Simulation summary

[PBEsol] InMgTe₂I (P2/m, no. 10): ρ = 5.393 g/cc, mean nearest-neighbour (NN) spacing = 2.865 Å, length of lattice vector a = 4.409 Å, unit cell dimension b = 4.145 Å, lattice parameter c = 8.923 Å, angle between the a and c axes of the conventional cell = 100.2 °
[PET-MAD-S 1.6 (machine-learned potential)] AgPF4 (Cmmm): ΔHf = -1.58 eV/atom
[PBE] Pd₂Cr₃Er₂ (Cmcm, no. 63): volume = 18.6 Å3/atom
[LDA] CdMnTe2 (P-3m1): volume = 23.9 Å3/atom
[revTPSS] HfVO4 (Pmc21): net magnetic moment μ = 0.17 μ_B/atom
[GW (G0W0 from PBE)] 2H-MoTe2 (P63/mmc), at 1.5 GPa: computed energy gap = 0.85 eV; vs measured: MoTe2 (2H, P63/mmc) at ambient pressure: band gap 1.0 eV (indirect, bulk)
[PBEsol] In₂GeHfO₇ (Cm, no. 8), under biaxial strain of +3% in the (001) plane (remark: doubtful): direction-averaged hole mass mh (harmonic mean) = 2.148 m0
[LDA] InCuCo (P3m1, no. 156), under biaxial strain of -0.5% in the (0001) plane: average DOS within approximately ±0.2 eV of the Fermi level = 0.727 states/eV per atom, E_strained − E_unstrained = 0.794 meV atom⁻¹, mean in-plane stress σ∥ (positive = tensile) = -1.731 GPa